r²SCAN linear response predicts that Sr2NiTeO6 [I4/m] (transition: Néel) has a Curie-Weiss temperature by linear response of -161 K, a magnon bandwidth by linear response of 36 meV and a magnon speed by linear response of 21.8 km/s. Experiment gives Sr2NiTeO6 (phase not stated) a Curie-Weiss temperature of -210 K (nanostructure, nanocrystalline sample, magnetic susceptibility).
r²SCAN linear response gives Fe2O3 [P21/m] (transition: Néel) a Curie-Weiss temperature by linear response of -1707 K. In the lab, Fe2O3 (hematite, R-3c) shows a Curie-Weiss temperature of -2000 K.
r²SCAN linear response predicts that tetragonal BiCoO3 [P4mm] has a Curie-Weiss temperature by linear response of -782 K.
PBE+U linear response gives RbCoF4 [P4/mmm] (transition: Néel) a Curie-Weiss temperature by linear response of -491 K, a magnon bandwidth by linear response of 72 meV and a magnon speed by linear response of 29.7 km/s.
PBE linear response gives Mn3Rh4Bi [R-3m] (transition: Curie) a Curie-Weiss temperature by linear response of 182 K.
PBE linear response gives CsMnCoAs2 [P4/mmm] (transition: Néel) a Curie-Weiss temperature by linear response of 1001 K.
r²SCAN linear response gives La2MnAs2Se [Pmmn] (transition: Néel) a Curie-Weiss temperature by linear response of -1566 K, a magnon bandwidth by linear response of 128 meV and a magnon speed by linear response of 41.7 km/s.
r²SCAN linear response gives NaLiCoN [Amm2] a Curie-Weiss temperature by linear response of -1049 K.
r²SCAN linear response predicts that Ca3RhO6 [R-3c] (transition: Néel) has a Curie-Weiss temperature by linear response of -79 K, a magnon bandwidth by linear response of 20 meV and a magnon speed by linear response of 8.8 km/s.
r²SCAN linear response predicts that MgV2Te3 [Cmc21] has a Curie-Weiss temperature by linear response of -136 K.
r²SCAN linear response gives NiMnS2 [P-3m1] (transition: Curie) a Curie-Weiss temperature by linear response of -487 K, a magnon bandwidth by linear response of 291 meV and a spin-wave stiffness by linear response of 678 meV Å².
PBE linear response predicts that Fe2VSi [Fm-3m] (transition: Néel) has a Curie-Weiss temperature by linear response of 18 K, a magnon bandwidth by linear response of 563 meV and a magnon speed by linear response of 80.7 km/s.
PBE linear response gives Co2H [Pnnm] (transition: Curie) a Curie-Weiss temperature by linear response of 1836 K and a magnon bandwidth by linear response of 1027 meV.
r²SCAN+U linear response predicts that CrVO3F [Amm2] (transition: Curie) has a Curie-Weiss temperature by linear response of 174 K and a magnon bandwidth by linear response of 313 meV.
PBE linear response gives NaMnAs [P4/nmm] (transition: Néel) a Curie-Weiss temperature by linear response of -2981 K, a magnon bandwidth by linear response of 165 meV and a magnon speed by linear response of 44.9 km/s.
PBE linear response predicts that YCo5 [Cmmm] (transition: Curie) has a Curie-Weiss temperature by linear response of 1478 K and a magnon bandwidth by linear response of 861 meV.